Calculated properties

Within LDA, perovskite SrTiO$_3$ with 1 substitutional Ga_Ti and 1 interstitial H in 8 formula units (cell relaxed to zero stress, most favorable configuration found, in space group Pm, pseudocubic coordinate system with a ≤ b ≤ c) (remark: not checked against measurements; functionals disagree on whether it's polar; the cell is polar, so this may be a frozen ferroelectric's response; omits the quantum motion that keeps real SrTiO3 non-polar; includes local shifts around the defects) is found to have a formal-charge ionic polarization of 7.5 μC/cm².